Simulation summary

We ran r2SCAN with HSE06 band edges + a polaron self-interaction correction on an In substitutional on Zr in ordered Hf0.5Zr0.5O2 (#2) (an ordered alloy) (remark: a charge may not be stable; such peaks were too low in GaN; this method missed its lab check on levels) and found that its luminescence band maximum for radiative capture of an electron by the defect with charge 0 is 3.38 eV.

We ran r2SCAN+rVV10 with HSE06 band edges + a polaron self-interaction correction on a Hf substitutional on Al in zincblende AlSb (remark: a charge may not be stable; such peaks were too low in GaN; this method missed its lab check on levels) and found that its peak emission energy E_em for hole capture at charge 0 (if radiative) is 1.04 eV.

We ran r2SCAN with HSE06 band edges on a Hf substitutional on W in WO3 (#14) (remark: such peaks were too low in GaN) and found that its luminescence band maximum for radiative capture of an electron by the defect with charge -1 is 0.98 eV.

We ran r2SCAN with HSE06 band edges on a B substitutional on C in 4H-SiC (#186) (on the 2a site with 4 Si neighbours at a mean 1.89 Å) (remark: such peaks were too low in GaN; this method missed its lab check on levels) and found that its luminescence band maximum for radiative capture of an electron by the defect with charge 0 is 2.07 eV.

We ran r2SCAN with HSE06 band edges on a P interstitial in beta-Si3N4 (#176) (remark: a lower state may be missing; such peaks were too low in GaN) and found that its peak emission energy E_em for hole capture at charge -1 (if radiative) is 2.43 eV.

When an Ir substitutional on Zr in ferroelectric orthorhombic ZrO2 is calculated with r2SCAN with HSE06 band edges (remark: such peaks were too low in GaN), the luminescence band maximum for radiative capture of an electron by the defect with charge 0 is 1.97 eV.

We ran r2SCAN with HSE06 band edges on a Ta substitutional on Hf in HfSiO4 (#141) (remark: such peaks were too low in GaN; this method missed its lab check on levels) and found that its peak emission energy E_em for hole capture at charge 0 (if radiative) is 3.90 eV.

When interstitial B in cristobalite-like GeSe2 (I-42d) is calculated with r2SCAN+rVV10 with HSE06 band edges (remark: a lower state may be missing; such peaks were too low in GaN), the peak emission energy E_em for hole capture at charge -1 (if radiative) is 0.96 eV.

We ran r2SCAN with HSE06 band edges on Te on Ge's site in diamond-cubic Ge (Fd-3m) (remark: an unsure finite-size correction; such peaks were too low in GaN; this method missed its lab check on levels) and found that its peak emission energy E_em for hole capture at charge +1 (if radiative) is 0.30 eV.

When an Au interstitial in CuAu-ordered Ga0.5Al0.5As (an ordered alloy) is calculated with r2SCAN with HSE06 band edges (remark: a lower state may be missing; such peaks were too low in GaN), the peak emission energy E_em for hole capture at charge -1 (if radiative) is 0.78 eV.

When a Ti substitutional on Cd in wurtzite CdS is calculated with r2SCAN+rVV10 with HSE06 band edges (remark: such peaks were too low in GaN; this method missed its lab check on levels), the peak emission energy E_em for hole capture at charge +1 (if radiative) is 0.73 eV.

When interstitial Mo in C (Fd-3m) is calculated with r2SCAN with HSE06 band edges (remark: a lower state may be missing; not converged with the cell's size; such peaks were too low in GaN), the luminescence band maximum for radiative capture of an electron by the defect with charge +1 is 3.93 eV.

When a P substitutional on B in zincblende BN is calculated with r2SCAN with HSE06 band edges (remark: an unsure finite-size correction; such peaks were too low in GaN), the peak emission energy E_em for hole capture at charge +1 (if radiative) is 2.84 eV.

We ran r2SCAN with HSE06 band edges on a Mo interstitial in alpha-Al2O3 (remark: a lower state may be missing; an unsure finite-size correction; the guest may have taken a host atom's site; such peaks were too low in GaN) and found that its peak emission energy E_em for hole capture at charge +2 (if radiative) is 1.60 eV.

When a P substitutional on Si in alpha-quartz SiO2 (#154) is calculated with r2SCAN with HSE06 band edges (remark: such peaks were too low in GaN; this method missed its lab check on levels), the peak emission energy E_em for hole capture at charge -1 (if radiative) is 2.38 eV.

We ran r2SCAN with HSE06 band edges on a Rh substitutional on Ta in B-Ta2O5 (remark: such peaks were too low in GaN) and found that its luminescence band maximum for radiative capture of an electron by the defect with charge -1 is 1.88 eV.

We ran r2SCAN with HSE06 band edges on Se on O's site in HfO2 (Pca21) (on the 4a site with 3 Hf + 1 O neighbours at a mean 2.21 Å) (remark: such peaks were too low in GaN) and found that its luminescence band maximum for radiative capture of an electron by the defect with charge +2 is 1.51 eV.

We ran r2SCAN+rVV10 with HSE06 band edges on interstitial Cr in ZnTe (F-43m) (remark: a lower state may be missing; the guest may have taken a host atom's site; such peaks were too low in GaN) and found that its peak emission energy E_em for hole capture at charge 0 (if radiative) is 0.61 eV.

When a F interstitial in cubic Dy2O3 is calculated with r2SCAN with HSE06 band edges + a polaron self-interaction correction (remark: a lower state may be missing; such peaks were too low in GaN), the luminescence band maximum for radiative capture of an electron by the defect with charge 0 is 3.34 eV.

When Hf on Mg's site in MgO (Fm-3m) is calculated with r2SCAN with HSE06 band edges (remark: such peaks were too low in GaN), the peak emission energy E_em for hole capture at charge +1 (if radiative) is 4.38 eV.

We ran r2SCAN+rVV10 with HSE06 band edges on a N interstitial in zincblende InP (#216) (remark: a lower state may be missing; such peaks were too low in GaN) and found that its luminescence band maximum for radiative capture of an electron by the defect with charge +1 is 0.53 eV.

When a vanadium substitutional on Ca in CaF2 (#225) is calculated with r2SCAN with HSE06 band edges (remark: such peaks were too low in GaN; this method missed its lab check on levels), the peak emission energy E_em for hole capture at charge 0 (if radiative) is 3.56 eV.

When a W interstitial in tausonite (SrTiO3) is calculated with r2SCAN with HSE06 band edges (remark: a lower state may be missing; an unsure finite-size correction; such peaks were too low in GaN), the peak emission energy E_em for hole capture at charge +5 (if radiative) is 1.17 eV.

We ran r2SCAN with HSE06 band edges on a Ni substitutional on Sn in rutile SnO2 (remark: such peaks were too low in GaN; this method missed its lab check on levels) and found that its peak emission energy E_em for hole capture at charge -1 (if radiative) is 1.35 eV.